Computed values

When Zr4Mo4Si3Ge (Pm) is calculated with MACE-MPA-0 (machine-learned potential), the compression modulus is 186 GPa.

We ran r²SCAN+SOC on CaY2Cu6 (P6/mmm) (remark: doubtful: it includes the strain energy of another functional's geometry) and found that its formation energy is -0.18 eV atom⁻¹.

When Ti substituting for V (site 3 of 3) in Ta4V3Rh (P4/mmm) (1 in 12) is calculated with mBEEF (remark: doubtful: it includes the strain energy of another functional's geometry), the substitution energy is 0.46 eV.

When Zn₂SnGeAs₄ (I4̄, no. 82) is calculated with GGA-PBEsol (remark: doubtful: the gap is so narrow that the bands may be crossed or inverted), the theoretical Eg (direct) is 0.031 eV.

When Rh2Ga2Ge (P-3m1) is calculated with r²SCAN, the V/N is 15.5 Å³ per atom.

We ran r²SCAN on In₃Al₂GaP₆ (Cm, no. 8) and found that its harmonic average of the effective mass of holes over crystal directions is 0.266 m0, its highest Γ-point phonon frequency of the simulation cell is 428.1 cm^-1 and its energy relative to the composition-weighted average of InGaP₂ and InAlP₂ in their Cm forms is 0.585 meV per atom.

When a (100)-oriented Sr₅Se₄Te surface (I4/m, no. 87) (thickness t = 19.9 Å) is calculated with HSE, the conduction band minimum below the vacuum level is 2.12 eV.

We ran r²SCAN on Zr on the Nb site (ZrNb) in Nb₂GaC MAX phase (P6₃/mmc, no. 194) (substituted fraction x = 1/16) and found that its cell length a is 3.147 Å, its c-axis lattice parameter is 13.60 Å, its ⟨dNN⟩ (dopant site, 3-fold coordination) is 2.265 Å and its ΔV/V (per-atom volumes) is 0.918 %.